{"formula": "CuGaSTe", "sg": "R3m", "xc": "DFT-HSE06", "remark": "doubtful: the step to a band edge, which was taken from another method's bands, may not hold here", "theoretical VBM–CBM gap [eV]": 0.94}